When the (101) surface plane of tetragonal Mg₄ZrAg₅ (P4/mmm) (12.4 Å thick film) is calculated with r2SCAN+SOC, the calculated E_gap is 0.00 eV.

We ran DFT-r2SCAN on the (110) surface plane of tetragonal trinickel boride (Ni₃B) (I4̄) (11.8 Å thick film) and found that its calculated E_gap is 0.00 eV. Experiment gives bulk Ni3B (Pnma) a band gap of 0 eV (a metal, no gap).

When a substitutional Sb impurity at the P site (site 3 of 4) in rhombohedral In₅Ga₃P₄As₄ (R3m) (1-in-12 replacement) is calculated with SOGGA (remark: doubtful: it includes the strain energy of another functional's geometry), the substitutional energy is 0.74 eV.

When orthorhombic ordered Hf₀.₅Zr₀.₃₇₅Ti₀.₁₂₅ (Pmn2₁) is calculated with r2SCAN-L, the density of electronic states g(E) within roughly 0.4 eV on either side of the Fermi level is 1.046 states/eV per atom.

We ran DFT-r2SCAN on the (110) surface plane of orthorhombic NiTeO₄ (Imma) (6.4 Å thick film) (remark: not the ground state) and found that its E_vac − E_CBM is 5.64 eV.

We ran DFT-r2SCAN on monoclinic Ta₂NbW₂Mo₄ (C2/m) (remark: doubtful: it includes the strain energy of another functional's geometry) and found that its formation energy per atom is -0.13 eV atom⁻¹.

When a slab cut parallel to the (100) plane of RuIr₂Co (t_film ≈ 8 Å, surface ∥ parent {110}_tet, Ni replacing the outermost Ru) is calculated with DFT-r2SCAN, the net magnetic moment μ is 0.78 μ_B/atom.

We ran DFT-r2SCAN on a neutral vacancy on the O sublattice (site 4 of 4) in monoclinic YLuNb₂O₈ (P2) (24-atom supercell, referenced to the pure elements) and found that its defect formation enthalpy ΔH_f is 6.59 eV.

We ran SevenNet-0 (machine-learned potential) on monoclinic TcPtO₄ (P2₁/c) and found that its bulk modulus K is 213 GPa.

When a substitutional vanadium impurity at the Bi site in R-phase bismuth iron oxide (1-in-8 replacement) is calculated with DD-RSH-CAM, the calculated E_gap (HOMO-LUMO) is 3.731 eV, the total magnetization of the cell is 2 Bohr magnetons and the largest local magnetic moment (spin contribution) is 4.335 Bohr magnetons.

We ran MACE-MPA-0 (machine-learned potential) on Bi substituting for Ga in rock-salt GaTe (Fm-3m) (1 in 27) and found that its substitutional energy is 0.20 eV.

We ran DFT-r2SCAN on a substitutional Ti impurity at the In site (site 1 of 4) in rhombohedral In₄Al₃PAs₆ (R3m) (1-in-12 replacement) (remark: doubtful: the run may have ended in a false, metastable or unconverged electronic or spin state) and found that its calculated largest energy gap near the Fermi level is 0.244 eV and its calculated E_gap (HOMO-LUMO) is 0.000 eV.

We ran HSE06+D3 on an ultrathin sheet of orthorhombic ordered ZrS₁.₅Se₀.₅ (Pmn2₁) (2-layer stack) (remark: doubtful) and found that its E_vac − E_CBM is 5.17 eV.

We ran MACE-MPA-0 (machine-learned potential) on orthorhombic Co₆Fe₃Al₂In (Immm) and found that its cell volume per atom is 12.2 Å3/atom.

We ran TM on a substitutional Sn impurity at the Zr site (site 3 of 3) in triclinic HfZr₅N₅ (P1̄) (1-in-15 replacement) and found that its density of electronic states g(E) within roughly 0.4 eV on either side of the Fermi level is 0.386 states/eV per atom.

We ran PET-OMAD-S (machine-learned potential) on MgZr2As2 (P4/mbm) and found that its lowest optical-branch frequency at the BZ center (negative for an imaginary mode) is 97.73 cm-1.